Simulation summary

With DFT-r2SCAN, we obtain for a Ba_{Hf} center in monoclinic HfO2 in P2_1/c, #14 (in its lowest form at each charge) (remark: not checked against measurements) a minimum eigenvalue of the elastic dipole tensor P(q = -2), electron chemical potential at the VBM (positive for a defect that expands the host) of 16.2 eV, a median eigenvalue of P_ij for q = -2 and E_F = E_v (positive = lattice expansion) of 26.7 eV and a most positive principal value of the elastic dipole tensor for charge state -2, Fermi level pinned at the VBM (positive for an expansive defect) of 37.7 eV.
Calculations on the B_{Si}-H_{i} complex in 4H-SiC (in its lowest form at each charge) with DD-r²SCAN (remark: not checked against measurements) yield a lowest eigenvalue of the elastic dipole tensor in charge state 0 (positive for lattice expansion) of -8.2 eV, a middle principal value of the elastic dipole tensor P_ij at q = 0 (positive = expands the crystal) of -8.2 eV and a largest principal value of the elastic dipole tensor in charge state 0 (positive for lattice expansion) of 10.4 eV.